Calculated properties

When CuPt-ordered In2AsSb [R3m] is calculated with DFT-PBE, the energy of formation is -0.16 eV/atom. We ran DFT (LDA) on TaSi4C3Ge2 [P3m1] (remark: doubtful: it includes the strain energy of another functional's geometry) and found that its energy of formation is 0.12 eV/atom.